Within r²SCAN+D3(BJ), Zr3SnSe6Te2 (space group P1) (at 2 GPa) is found to have a maximum distance from Se to its first-shell neighbors of 2.837 Å and a ΔV/V0 of -5.922 %.
Within GGA-PBEsol, KRb₂Ag₃BiSb (space group R3m) (remark: without LO-TO splitting) is found to have a maximum zone-center phonon frequency (no LO-TO splitting) of 191 cm^-1.
Zr₄HfAlN₆ (space group C2/m) was studied in MVS, where its electronic DOS in a window of about ±0.4 eV centered on the Fermi energy equals 0.249 states/eV per atom.
Fe₂Ni (space group Immm) (+1% biaxial strain in the (010) plane) was studied in BEEF-vdW, where its electronic DOS in a window of about ±0.2 eV centered on the Fermi energy equals 0.785 states/eV per atom, its average band velocity magnitude at EF equals 3.217 10⁵ m/s, its spin polarization near EF equals -62.87 % and its maximum spin magnetic moment on a single atom equals 2.582 Bohr magnetons.
K₄Co₇O₁₆ (space group P2₁) was studied in r²SCAN (remark: doubtful: two programs disagree under PBEsol), where its unit-cell parameter a equals 7.737 Å.
BaAl₂ZrO₆ (space group R32) (on the lattice of BaAl2TiO6) was studied in GW (G0W0@r²SCAN), where its computed direct band gap equals 4.838 eV.
Within SG4, UWN₄ (space group P4/mmm) (+0.5% biaxial strain in the (001) plane) is found to have an electronic DOS in a window of about ±0.2 eV centered on the Fermi energy of 0.391 states/eV per atom, an E(ε) − E(0) of 1.056 meV per atom and a ⟨σ∥⟩ (tension positive) of 3.332 GPa.
V₇Rh (space group Im3̄m) was studied in GGA-PBEsol, where its electronic DOS in a window of about ±0.2 eV centered on the Fermi energy equals 1.195 states/eV per atom, its GH equals 46.64 GPa, its E_Hill equals 130.6 GPa, its C11 equals 345.3 GPa, its C12 equals 153.8 GPa and its C44 equals 27.51 GPa.
Within SevenNet-0 (machine-learned potential), Ta₂MoWN₂ (space group P2₁/m) is found to have an E_form of -0.79 eV atom⁻¹.
CrPt₂In (space group P4/mmm) (-1.2% biaxial strain in the (001) plane) was studied in HSE, where its computed Eg equals 0.00 eV.
Within HSE12s, Ta3Mo5 (space group P4/mmm) is found to have a computed Eg of 0.00 eV.
Within GGA-PBEsol, LiCa2AlSe4 (space group I-4) is found to have a cell volume per atom of 28.0 Å³/atom.